Calculated properties

| Compound | Symmetry | Functional | Remark | Result |
|---|---|---|---|---|
| tricalcium diarsenide | P-3m1, trigonal | DFT (LDA) | - | formation enthalpy -1.22 eV/atom |
| SrH2CdO2Cl2 | P3m1, trigonal | DFT-PBEsol | doubtful | harmonic mean of the directional hole effective masses 2.781 mₑ |